DFT results

When tetragonal ScFeCo4Al2 in I41/amd is calculated with PBEsol, the maximum local magnetic moment is 2.67 μB, the saturation magnetization is 0.61 T, the absolute DOS spin polarization at E_F is 99 % and the energy change from FM to the most stable non-FM ordering is 54 meV per magnetic atom.

We ran r2SCAN on orthorhombic Ag6SnBi in Pmm2 and found that its ΔE_f is 0.05 eV/atom.

We ran HSE06 on Cs3LiHfO4 in P21/m and found that its theoretical band gap E_g is 3.29 eV.

We ran PBEsol on trigonal Li15Al2N2 in P3m1 and found that its D_calc is 0.90 g cm⁻³, its energy above the convex hull of competing phases is 22 meV/atom and its D(E_F) is 0.41 per eV per atom.

We ran Boltzmann equation in PET-MAD, on a structure that the potential relaxed and DFT didn't on tetragonal zinc orthosilicate in I-42d (temperature: 300) and found that its off-diagonal share of the lattice thermal conductivity at room temperature in an MLIP-based BTE calculation is 2.32 %, its four-phonon scattering rate normalized to the total rate for heat-carrying phonons at room temperature (BTE with MLP force constants) is 5.6 %, its phonon mean free path at 50% cumulative lattice thermal conductivity at room temperature (BTE, machine-learning potential) is 69.9 nm, its lattice contribution to the a-axis thermal conductivity at room temperature (MLFF + BTE) is 10.96 W/mK, its κ_L along b at room temperature (BTE, MLIP) is 10.96 W/mK and its phonon thermal conductivity along the c axis at room temperature from the BTE with an ML potential is 11.87 W/mK.

When tetragonal phosphonium bromide in P4/nmm is calculated with the Bethe-Salpeter equation (on r²SCAN's bands), the BSE binding energy of the lowest singlet exciton is 0.561 eV, the energy spacing from the lowest singlet exciton (S_1) to the first nondark one is 0.000 meV and the exciton singlet–triplet splitting is 150.6 meV.

We ran r2SCAN on FeCo10B3 in Fm-3m and found that its theoretical band gap E_g is 0.00 eV.

We ran r²SCAN+rVV10 on rhombohedral ordered MgSe0.75S0.25 in R3m and found that its rigidity modulus is 45 GPa and its elastic modulus (E) is 112 GPa.